Simulation summary

Formula; Case; Functional; D(E) averaged from about 0.2 eV below to about 0.2 eV above EF [states/eV per atom]
Pd2AgCu3; (101) slab, ≈8-Å-thick layer, film plane {310} in the underlying cubic frame, outermost Cu exchanged for Au; PBEsol; 0.368